Simulation summary

Calculations on lanthanum-doped wurtzite GaN (33.3% of cation sites) ((0001) film, 0% biaxial strain, one Ga32La16N48 SQS, single-domain) with PBEsol (remark: not checked against measurements) yield a C11 of 160 GPa, a C12 of 92 GPa, a C13 of 100 GPa, a C33 of 200 GPa and a C44 of 32 GPa.
With ωB97M-V//ωB97X-D3(BJ), we obtain for the gas-phase dissociation ZrCl3(OSiMe3) → ZrCl3 + OSiMe3 (remark: not checked against measurements) a bond dissociation energy at 0 K of 5.76 eV.
Calculations on an O atom (neighbours Ga at 1.84 Å (which has 4 O), Ga at 1.86 Å (4 O), Ga at 2.03 Å (5 O); 2.8 Å from the defect) at interstitial H (charge -1; as H on metal; nearest metals Ga at 1.6 Å, Zn at 1.8 Å, Ga at 2.9 Å, Ga at 3.2 Å and Zn at 3.2 Å) in amorphous Ga-Zn oxide (Ga:Zn = 2:1) with r2SCAN ΔSCF (remark: not checked against measurements; a learned potential made the glass; usually not the lowest form at this charge; includes a lasting rearrangement of the glass; without the cell's charged background, about 0.2 eV higher per unit of positive charge) yield an O 1s core-level shift (CLS) from the mean O binding energy in the pristine film of 0.22 eV.
Calculations on the reaction HBpin → C6H12BO2* + H* (by C-H scission, with the H going to the surface's N; HBpin = pinacolborane) on clean TiN (100) facet (1.16 nm² supercell) with RPBE//r2SCAN+rVV10 (remark: r2SCAN+rVV10 missed its lab check on barriers) yield a barrier height measured from the adsorbed state of 1.50 eV and a TS energy relative to separated reactants of 1.68 eV.
With transition-state theory with Eckart tunneling on ωB97M-V//ωB97X-D3(BJ), we obtain for the gas-phase ligand-exchange reaction TiF4 + SiH(CH3)3 → TiHF3 + SiF(CH3)3 (remark: not checked against measurements) a log10(k∞/cm³ molecule⁻¹ s⁻¹) at 100 °C of -26.6, a log10(k∞/cm³ molecule⁻¹ s⁻¹) at 200 °C of -24.0, a log10(k∞/cm³ molecule⁻¹ s⁻¹) at 300 °C of -22.2 and a log10(k∞/cm³ molecule⁻¹ s⁻¹) at 400 °C of -21.0.
Calculations on an O vacancy with added F near the interface of amorphous Al2O3 on amorphous InGaZnO4 (5.1 Å into the amorphous Al2O3 from interface 2) with HSE06 (remark: one site in one model; shallow levels aren't counted) yield a most stable charge state over the full EF range of the a-InGaZnO4 bandgap of 1 e.
Calculations on a rocksalt MgO/BeO (110) superlattice (7 and 1 cation planes in turn, stress-free, space group Pm, pseudocubic axes a ≤ b, single domain at 0 K and fixed strain) with r2SCAN+rVV10 with PBEsol's Born charges and ε∞ (remark: not checked against measurements; r2SCAN+rVV10 misses the rise in permittivity seen in real (Be,Mg)O films) yield a minimum eigenvalue of the total (electronic + ionic) dielectric tensor of 8.90, a median eigenvalue of the static permittivity tensor εs of 9.17 and a max. principal static k-value of 9.90.
Calculations on the aqueous cleavage of the Si-H bond of Si(GeH3)(SiH3)2-H (a cluster model of SiGe) by HF (3 further explicit waters, etchant at 1 mol/L, associative path) with r2SCAN-D4/SMD//B3LYP-D4 (remark: this method missed its lab check; in ωB97M-V/SMD it lies below a neighboring minimum, so is no barrier from that side) yield a Gibbs energy change at 25 °C on going from the separated reactants to transition state 1 (Si-F formation accompanied by 2 H transfers) of 72.9 kJ/mol.
With rev-vdW-DF2, we obtain for Rh(acac)(CO)2 adsorbed on Rh(111) precovered with 5.1 H per nm² (1.57 nm² cell, acac: acetylacetonate) a Bader charge on the adsorbate (net) of -0.25 e, a ΔΦ (after minus before adsorption) of -0.46 eV and a highest adsorbate normal-mode frequency (harmonic approximation) of 3043 1/cm.
With ωB97M-V//ωB97X-D3(BJ), we obtain for the gas-phase reaction Al(CH3)3 + Si(NH2)4 → Al(CH3)2(NH2) + Si(CH3)(NH2)3 (second reactant: a molecular model of an amino group; surface modeled: silicon nitride) (remark: not checked against measurements) an activation enthalpy at 298 K relative to the separated reactants on the singlet surface of 29.2 kJ/mol.
Calculations on the reaction C6H4N3* + H2O → benzotriazole + OH* at a full inhibitor layer of benzotriazole (bound by benzotriazole + NH2* → C6H4N3* + NH3; 3.4 per nm²) on amorphous Si3N4 with surface densities of 4.3 NH2 and 4.3 NH per nm² (1.16 nm² supercell) with r2SCAN+rVV10 (remark: one patch of a glass that a learned potential made; the saddle covers only part of the step; the slab has a lower form; the top comes before the co-reactant splits) yield a Bader atomic charge of the Si atom taking part in the reaction, at the transition state of 3.17 e, a Bader atomic charge of the O atom taking part in the reaction, at the transition state of -1.24 e and a Bader atomic charge of the H atom taking part in the reaction, at the transition state of 0.60 e.
Calculations on the reaction [C2H3O2]* + Ru(EtCp)2 → EtCp* + [C2H3O2]Ru(EtCp) (Ru(EtCp)2 = bis(ethylcyclopentadienyl)ruthenium) at a full inhibitor layer of acetic acid (bound by AcOH + OH* → C2H3O2* + H2O; 3.4 per nm²) on amorphous SiO2 surface with an OH density of 4.1 nm⁻² (10 Pa gas pressure, 1.45 nm² cell) with transition-state theory on rev-vdW-DF2//r2SCAN+rVV10 (remark: not checked against measurements; from a constrained structure, not a true saddle; one patch of a glass that a learned potential made; the slab has a lower form; with estimated vibrations) yield a base-10 logarithm of the unimolecular rate constant from the adsorbed state in s⁻¹ at 250 °C of -18.0.
With optB88-vdW//rev-vdW-DF2, we obtain for adsorbed Ir(CH3C(O)CC(CH3)O)(CO)2 on the (211) surface of iridium (remark: the same calculation in rev-vdW-DF2 missed its lab check; some starts fell apart, so it may be short-lived) a formation energy relative to Ir(s), CH4(g), H2O(g) and H2(g) of 5.40 eV.
Calculations on ScGe2 (space group Cmcm) with TASK (remark: not checked against measurements) yield a ballistic conductance per unit area across the (111) plane of 0.622 ×10¹⁵ S/m² and a direction-averaged specific Sharvin conductance of 0.583 ×10¹⁵ S/m².
With binary-encounter-Bethe (BEB) theory on Hartree-Fock orbitals with an ωB97M-V threshold, we obtain for gaseous NiO (name: nickel monoxide) (remark: not checked against measurements; its ionization threshold is unsure; Hartree-Fock's electronic state may differ from DFT's) a peak electron-impact total ionization cross section (TICS) of 4.13 Å² and an electron energy at the peak of the ionisation cross section of 100 eV.
With transition-state theory on rev-vdW-DF2//r2SCAN+rVV10, we obtain for the reaction Ru(C6H6)(chd) → C12H13Ru* + H* (by C-H scission; Ru(C6H6)(chd) = (benzene)(1,3-cyclohexadiene)ruthenium) on bare Co(0001) (0.84 nm² cell, gas at 10 Pa) (remark: this method missed its lab check on sticking probabilities; a higher saddle may lie on the way; crowded by its periodic images) a decadic logarithm of the reverse reaction rate constant, k in s⁻¹, at 250 °C of 10.1 and a log10 of the reactive uptake coefficient at 250 °C of 0.0.
With r2SCAN ΔSCF, we obtain for the mean line of the regular O atoms 3 to 5.5 Å from the metal in the amorphous HfO2 in a stack of amorphous HfO2 between Ru(0001) electrodes (remark: one small model of the interface; the stack has a lower, rebuilt form; the oxide's binding energies are probably too high) a Fermi-level-referenced O 1s binding energy (calibrated with one measured line) of 530.32 eV.
With r2SCAN, we obtain for F at the bcc Mo Σ5(001) twist boundary (boundary loaded with 1.01 solute atoms per nm²) (remark: this method missed its lab check) a segregation energy at the most favorable segregation site, referenced to the lowest-energy bulk Mo site (negative means segregation is favorable) of -2.46 eV.
With r2SCAN, we obtain for a Zn atom (bonded to 4 O; 2.32 Å from the defect) at interstitial H (charge +1; as a hydroxyl; nearest metals Zn at 2.3 Å, Zn at 2.4 Å, In at 2.6 Å, In at 2.6 Å and In at 2.8 Å) in non-crystalline In–Ga–Zn oxide with [In]:[Ga]:[Zn] = 3:1:2 (remark: such values missed their lab check; a learned potential made the glass) a ⁶⁷Zn quadrupole coupling constant (C_Q) of -12.4 MHz and a quadrupolar asymmetry of 0.48.
Calculations on the reaction SiH2SiH2* → 2 SiH2* on Si-terminated NiSi2(111) with rev-vdW-DF2 (remark: not checked against measurements) yield a ΔE of reaction with adsorbates at infinite separation of 0.37 eV.
With r2SCAN, we obtain for a regular Si-O bond near the interface of SiO2 on Si0.75Ge0.25(001) strained to Si (0.8 Å into the amorphous SiO2 from interface 1, total charge 0, reaction: Si-O + H2 → Si-H + H-O) (remark: one path at one site in one model; not checked against measurements) an initial-state energy relative to the isolated neutral site and gas-phase H2 of -0.03 eV, a transition-state energy, ETS, with the bare neutral site and H2 in the gas phase as the energy zero of 3.04 eV and an energy change from the isolated neutral site and gaseous H2 to the final state of 2.36 eV.
Calculations on the aqueous equilibrium [GeCl2(OH)2(H2O)] + Cl⁻ + H⁺ ⇌ [GeCl3(OH)] + 2 H2O with ωB97M-V/C-PCM//B3LYP-D4 with no outer waters and a literature proton hydration energy (remark: not checked against measurements, and ωB97M-V/SMD's mean absolute error on binding constants is 8.1 log units) yield a log_10 K (25 °C) of -0.5.
With r2SCAN-D4//ωB97X-D3(BJ), we obtain for the gas-phase dissociative ionization e⁻ + NHtBu → tBu + NH⁺ + 2 e⁻ (parent molecule: tert-butylaminyl radical) (remark: not checked against measurements; a ground state's spin is unsure) a thermodynamic threshold (T = 0 K) of 16.74 eV.
Calculations on an O atom (bonded to 4 In; 3.41 Å from the defect) at interstitial H (charge -1; as H on metal; nearest metals In at 1.9 Å, In at 2.0 Å, Ga at 3.0 Å, In at 3.1 Å and In at 3.4 Å) in amorphous InGaO_x (In/Ga = 3/1) with HSE06 on r2SCAN geometries (remark: such values missed their lab check; a learned potential made the glass; usually not the lowest form at this charge; includes a lasting rearrangement of the glass) yield a C_Q (e²qQ/h) of ¹⁷O of 2.37 MHz.